With r2SCAN+D3(BJ)-ATM, we obtain for Se substituting for O (next to 2 Ta) in Ca2Ta2O7 in Fd-3m (1 in 28) a substitution energy of 6.13 eV.
Calculations on Sb substituting for Te (site 4 of 4) in Ge7S2SeTe4 in Cm (1 in 12) with PBEsol (remark: doubtful: the cells may differ in a second way, such as a distortion that only some of them made, so their differences needn't come from the stated change) yield a substitution energy of 0.86 eV.
With r2SCAN+D3(BJ)-ATM, we obtain for N substituting for O (site 3 of 4) in CaZrTi2O7 in C2 (1 in 21) (remark: doubtful: it includes the strain energy of another functional's geometry) a substitution energy of 5.44 eV.
Calculations on Lu on the Y site (LuY) in Y3AlO in Pm-3m, cubic (1 out of 24) with PBEsol yield a substitution energy of 0.19 eV.
With PBEsol+D3, we obtain for Se substituting for Sb (site 2 of 4) in GaAl2PSb2 in P1 (1 in 8) (remark: doubtful: it includes the strain energy of another functional's geometry) a substitution energy of -0.63 eV.
Calculations on Ge on the Sn site (GeSn) in Pd5SnP in P4/mmm, tetragonal (1 out of 4) with optB88-vdW (remark: doubtful: it includes the strain energy of another functional's geometry) yield a substitution energy of 0.27 eV.
Calculations on Bi substituting for Sb (site 4 of 5) in In7PAsSb5 in P1 (1 in 10) with r2SCAN+rVV10 yield a substitution energy of 0.38 eV.
Calculations on Ca substituting for Rb in Rb2KCoH6 in Fm-3m (1 in 8) with PET-OMAD-S (machine-learned potential) yield a substitution energy of -0.59 eV.
Calculations on Sc on the Y site (ScY) (next to 3 As and 3 Te) in Y3AsTe2 in P-3m1, trigonal (1 out of 12) with LDA (remark: doubtful: it includes the strain energy of another functional's geometry) yield a substitution energy of 0.53 eV.
With GAM, we obtain for Zr on the Y site (ZrY) in YRh2PtB in P2/m, monoclinic (1 out of 6) (remark: doubtful: it includes the strain energy of another functional's geometry) a substitution energy of 0.66 eV.
With PET-OMat-S (machine-learned potential), we obtain for Sb on the Sn site (SbSn) in Sc2Pd2Sn in P4/mbm, tetragonal (1 out of 6) a substitution energy of -0.01 eV.
Calculations on As on the Ge site (AsGe) (site 2 of 3) in Y2CuNi3Ge4 in P-4m2, tetragonal (1 out of 12) with r2SCAN yield a substitution energy of -0.09 eV.